Calculated properties

According to DFT-r2SCAN, Cs2Au2Cd3 (space group C2/m, #12) has an Im ε_inter at ħω = 0.5 eV of 52, an Im ε_inter at ħω = 0.75 eV of 38, an Im ε_inter at ħω = 1 eV of 28, an Im ε_inter at ħω = 1.25 eV of 21, an Im ε_inter at ħω = 1.5 eV of 15 and an Im ε_inter at ħω = 2 eV of 7.4.

At the DFT-r2SCAN level, Na2Bi5AuO11 (space group P4/mbm, #127) shows a band gap pressure coefficient of 10.2 meV/GPa, a calculated slope of Eg versus the natural logarithm of volume of -0.83 eV, a calculated slope of the minimum direct gap vs. ln(V/V0) of -2.91 eV and a K of 81.6 GPa.

At the DFT-r2SCAN level, Ag2CrO4 (space group Fd-3m) shows a ΔE(VB1–VB2) of 0.00 eV.

At the r2SCAN+U+rVV10 level, Rb2MgMnCl6 (space group R-3m, #166) shows an avg. Bader charge (Rb) of 0.89 e, an avg. Bader charge (Mg) of 1.74 e, an avg. Bader charge (Mn) of 1.45 e and an avg. Bader charge (Cl) of -0.83 e.

At the r2SCAN+rVV10 level, HgMnTe2 (space group R3m, #160) shows a resistivity–mean free path product along the worst axis of 26.8 ×10⁻¹⁶ Ω m² and a transport spin polarization of 60 %.

At the r2SCAN+rVV10 shifted to the HSE06 gap level, Sr2In3PaSe6 (space group C2/m, #12) shows a zero-frequency electronic refractive index of 2.73, an electronic contribution to the dielectric constant of 7.47, an index of refraction at 589 nm of 3.13, a long-wavelength Δn of 0.208, a birefringence Δn at 589 nm of 0.372 and a direct absorption edge (α = 1 μm⁻¹) of 2.26 eV.

At the DFT-r2SCAN level, AgGeF5 (space group C2/c, #15) shows a CBM effective mass of 0.56 m0.

At the DFT-r2SCAN level, Mg2InNpO6 (space group R3, #146) shows a Nv at room temperature of 1e+21 per cm³, a valence-band separation Ev1 − Ev2 within the VBM spin channel of 0.48 eV and an energy distance to the opposite-spin VBM of 1.72 eV.

At the DFT-r2SCAN level, Ti2AuN (space group Cmcm, #63) shows a shortest Ti–N bond length of 2.05 Å and a nearest-neighbour spacing d(Au–Au) of 2.70 Å.

At the DFT-r2SCAN level, PtIrO4 (space group Cmmm, #65) shows a net magnetization of 0.00 Bohr magnetons per atom.

According to DFT-r2SCAN, La8CoRhIr2 (space group P2/m) has a La 5d PDOS at EF (states/eV/La atom) of 0.75, a La 4f PDOS at EF (states/eV/La atom) of 0.072, a Co 3d PDOS at EF (states/eV/Co atom) of 0.25, a Rh 4d PDOS at EF (states/eV/Rh atom) of 0.091 and an Ir 5d PDOS at EF (states/eV/Ir atom) of 0.11.

At the r2SCAN + spin-orbit coupling level, zinc orthotitanate (space group Fd-3m, #227) shows a band gap Eg including spin-orbit coupling (r2SCAN) of 3.81 eV. Experimentally, Zn2TiO4 (Fd-3m) has an optical gap of 3.44 eV (cubic inverse spinel, direct Tauc plot, phase assigned within multiphase powder, diffuse reflectance Tauc plot).